First-principles data

With PET-OMat-S (machine-learned potential), we obtain for tetragonal intermetallic MnCo₃Ni₁₂ (space group #123) a formation energy of -0.02 eV per atom.

With r²SCAN+rVV10, we obtain for L11 PtCu (space group R-3m) (-1% uniaxial strain along [11-20]) a density of states within about 0.2 eV of the Fermi level of 0.388 states/eV per atom and a mean Fermi velocity of 8.086 10⁵ m/s.

With DFT-PBEsol, we obtain for tetragonal intermetallic Ti₄CoGa₃ (space group #123) an elastic constant C33 of 205.2 GPa, an elastic constant C44 of 69.46 GPa, a Poisson's ratio (Hill average) of 0.304, a longitudinal speed of sound in a polycrystal of 5.833 km/s, a transverse speed of sound in a polycrystal of 3.098 km/s and an elastic Debye temperature of 422.9 K.

With PBEsol+D3, we obtain for hexagonal Bi (space group #194) a density of states within about 0.2 eV of the Fermi level of 0.597 states/eV per atom and a mean Fermi velocity of 12.64 10⁵ m/s.

With TM, we obtain for monoclinic silver mercury indium telluride (AgHgInTe₃) (space group #8) (Cm site ordering, fraction of unlike pairs = 57%) (remark: doubtful: it includes the strain energy of another functional's geometry) an energy relative to the Cm order with 71% unlike pairs of 9.164 meV/atom.

With EAM (force field), we obtain for FePd8Cu2 (space group C2/m) (+1% biaxial strain in the (001) plane) a volume of 14.1 Å³ per atom.

With SCC-DFTB+LJ (tight binding), we obtain for triclinic C₂₂H₂₄S₄ (space group #2) a calculated band gap of 1.75 eV.

With B1WC, we obtain for monoclinic cobalt platinum bromide (CoPtBr₆) (space group #12) (ferromagnetic (110) planes stacked antiferromagnetically) a largest spin moment on one atom of 2.553 μB.

With DFT-r2SCAN, we obtain for orthorhombic intermetallic Mn₇Ni (space group #47) (under biaxial strain of +4.5% in the (001) plane, other dimensions fixed) (remark: doubtful: the cells may be in different spin or electronic states, so their differences needn't come from the stated change) a net magnetic moment of 1.39 μB per atom.

Calculations on SrCaNI (space group P-6m2) (P3m1 order with 0% unlike pairs) with DFT-HSE06 yield a density of 4.488 g/cm³, a mean distance to the nearest neighbour of 2.770 Å, a lattice constant a of 3.900 Å and a lattice constant c of 30.18 Å.

With HLE16, we obtain for hexagonal BN (space group #187) (remark: doubtful) a hole mass (harmonic mean over directions) of 1.177 m_e.

Calculations on cubic cadmium niobium fluoride (CdNbF₆) (space group #225) with DFT-PBEsol yield a formation energy of -2.62 eV per atom.

With r²SCAN+D3(BJ), we obtain for rhombohedral Sb₂S₂Se (space group #166) a volume of 25.1 Å³ per atom.

With DFT-r2SCAN, we obtain for orthorhombic calcium titanium selenide (Ca₂TiSe₄) (space group #65) a mean electron effective mass of 0.58 electron masses.

With DFT-r2SCAN, we obtain for L12 Pd₃Sn a bulk modulus of 168 GPa.

Calculations on cubic barium calcium hafnium oxide (BaCaHf₂O₆) (space group #225) with DFT-PBEsol yield a volume of 14.0 Å³ per atom.